Simulation summary

Formula; Space group; System; Method; Remark; Result
TiVMn2B2; Fmm2; -; LDA; -; "density of states within about 0.4 eV of the Fermi level 0.856 states/eV per atom; spin polarisation near the Fermi level 4.38 %; largest spin moment on one atom 0.432 μB"
Si3C2Ge; I-4m2; -; MACE-MPA-0 (machine-learned potential); -; "shear modulus (Hill average) 65.56 GPa; Young's modulus (Hill average) 170.8 GPa; elastic constant C11 243.7 GPa; elastic constant C12 69.63 GPa; elastic constant C13 111.0 GPa; elastic constant C33 226.0 GPa"
(100) Ru2PSb surface; Pmn21; film 7.9 angstroms in thickness; r2SCAN; doubtful: it includes the strain energy of another functional's geometry; surface energy 1.26 J/m²
LaTi2TaO8; I-4m2; -; PBE; -; "lattice constant a 7.094 Å; lattice constant c 6.390 Å"